With r2SCAN+U+rVV10, with HSE06's ε∞, we obtain for tetragonal vanadyl molybdate (VMoO₅) (space group P4/n, no. 85) a width of the negative-permittivity region between 770 and 1250 cm⁻¹ of 75 cm-1.